{"compound": "Cu", "space_group": "Fm-3m", "system": "cleavage through a sheet of In on Cu sites in the (111) plane, 9.04 In per nm² or 1 per 2 primitive cells of the plane, neutral cell, cut between atomic planes 2.06 Å apart", "method": "RPBE on rescaled r2SCAN geometries", "remark": "the same calculation in r2SCAN missed its lab check", "change in relaxed ideal work of fracture per In atom (energy at the new surface minus that in the bulk, negative if embrittling) [eV]": -0.98, "relative change in relaxed work of separation with respect to the pure crystal [%]": -60.2}